crystal; space group; case; method; shear modulus G [GPa]; tensile modulus [GPa]
Ba3Sr2(BO3)3Cl; C2221; without spin polarization; r2SCAN; 26; 69.4
CaCu3O4; Pm-3n; -; r2SCAN; 71; 186
FeCoNi2Ge2; P-3m1; -; r2SCAN; 56; 152
BaVO(H2PO4)(PO4)·H2O; P21/c; -; r2SCAN+U; 35; 88
ScIrSi; Pnma; -; r2SCAN; 98; 249
MnCo3Ga8; P4/mmm; -; r2SCAN; 64; 160
La4Co3Ru; R-3m; -; r2SCAN; 13; 35
Sb2O5; C2/c; -; r2SCAN; 89; 224
BiSbSe3; R3m; -; r2SCAN+rVV10; 21; 52
Th2BTe; R-3m; -; r2SCAN+rVV10; 52; 131
BaFeO2; P3121; -; r2SCAN+U; 30; 80
FeSnO(BO3); Pnma; -; r2SCAN+U+rVV10; 51; 128